We ran r2SCAN on an O atom (bonded to 3 In; 2.01 Å from the defect) at interstitial H (charge -1; as a hydroxyl; nearest metals In at 2.6 Å, In at 2.7 Å, In at 3.0 Å, In at 3.0 Å and In at 3.1 Å) in a-In–Ga–Zn–O with cation ratio In:Ga:Zn = 3:1:2 (remark: not checked against measurements; a learned potential made the glass; the structure isn't a minimum in HSE06; it may ionize in a larger cell; metals trap two of the electrons, and in HSE06 such forms are almost never as stable as charge +1; includes a lasting rearrangement of the glass; without the cell's charged background, about 0.2 eV higher per unit of positive charge; with the core hole its sign may differ) and found that its O 1s XPS binding energy shift (initial-state approximation) referenced to the mean of all O sites in the defect-free film is -0.40 eV and its initial-state O 1s core-level binding energy shift relative to the same atom in the defect-free structure is 0.01 eV.
We ran rev-vdW-DF2//r2SCAN+rVV10 on pyridine adsorbed on Si(111), with one H on each top Si atom (adsorbed as the whole molecule, 0.87 per square nanometre) (remark: not checked against measurements) and found that its energy of adsorption, negative when adsorption is favorable is -0.31 eV.
When isolated Y atom on defective free-standing ML 1H-MoS2 (one V_S, upper S sublayer) (adsorbed from above, 80-atom sheet supercell) is calculated with HSE06+rVV10 on r2SCAN+rVV10 geometries, the highest occupied level relative to vacuum on the atom side is -5.30 eV and the lowest unoccupied molecular orbital (LUMO) energy with respect to the vacuum on the atom's side of the sheet is -4.29 eV.
We ran HSE06 on a V_O filled by two H in amorphous In-Ga-Zn-O, In:Ga:Zn = 3:2:1 (over 8 sampled electron-trap-capable sites, E_C − E_F = 0 eV) (remark: a learned potential made the glass; not checked against measurements) and found that its fraction of sites for which q = +2 is the stable charge state is 100 %.
We ran ωB97M-V//ωB97X-D3(BJ) on gaseous InMeF (name: fluoro(methyl)indium) (remark: not checked against measurements) and found that its vertical ionization energy is 8.19 eV, its adiabatic ionisation energy is 7.16 eV, its vertical electron affinity is 1.58 eV, its AEA is 1.91 eV and its vertical detachment energy (VDE) of the anion is 2.08 eV.
We ran HSE06 at r2SCAN's lattice on a complex of O at the C position and H at an interstitial site in 4H-SiC (4H polytype, charge -1, C1 symmetry, local vibrational mode: the highest of 4) and found that its harmonic wavenumber ν̃ is 1877 cm^-1.
We ran ωB97M-V//ωB97X-D3(BJ) on the gas-phase dissociation TiCl2(OMe)2⁺ → TiCl(OMe)2 + Cl⁺ (remark: not checked against measurements) and found that its D(0 K) is 6.98 eV.
When the reaction O-H* + MoO2Cl2 → O-MoO2Cl* + HCl at a full inhibitor layer of dichlorodimethylsilane (bound by SiMe2Cl2 + H* → SiC2H6Cl* + HCl; 3.6 per nm²) on OH-terminated amorphous Al2O3 (7.2 OH nm⁻²) (cell footprint 1.11 nm²) is calculated with HSE06-D3(BJ)//r2SCAN+rVV10 (remark: not checked against measurements; one patch of a glass that a learned potential made; the slab has a lower form), the TS energy relative to separated reactants is 1.97 eV, the activation barrier from the adsorbed state is 2.51 eV, the ΔE_rxn (separated reactants → adsorbed products) is 1.68 eV and the ΔE_rxn (separated reactants → separated products) is 0.72 eV.